Simulation summary

Fe2Ga3 [No. 164] by r²SCAN => exothermicity of reaction with solid S 1.481 eV per S atom, first-step mass gain due to S uptake 23.3 %
CoGa2 [P4/mmm] by r²SCAN => exothermicity of reaction with solid S 1.32 eV per S atom, first-step mass gain due to S uptake 16.2 %
beta-MoB [Cmcm] by r²SCAN => exothermicity of reaction with solid S 1.11 eV per S atom, first-step mass gain due to S uptake 30.0 %
HfMoP [No. 189] by r²SCAN => exothermicity of reaction with solid S 1.86 eV per S atom, first-step mass gain due to S uptake 21.0 %
ZrCu2P2 [No. 164] by r²SCAN => exothermicity of reaction with solid S 1.05 eV per S atom, first-step mass gain due to S uptake 22.9 %
FeCo3Ge [No. 63] by r²SCAN (remark: the crystal is unstable) => exothermicity of reaction with solid S 1.21 eV per S atom
MoAlGe [No. 43] by r²SCAN => exothermicity of reaction with solid S 1.77 eV per S atom, first-step mass gain due to S uptake 20.5 %
Pd3Cu5 [Cmmm] by r²SCAN (remark: the crystal is unstable) => exothermicity of reaction with solid S 0.81 eV per S atom
YCuAl [No. 189] by r²SCAN => exothermicity of reaction with solid S 4.02 eV per S atom, first-step mass gain due to S uptake 10.7 %
SrCo2Ge2 [No. 139] by r²SCAN => exothermicity of reaction with solid S 3.54 eV per S atom, first-step mass gain due to S uptake 9.1 %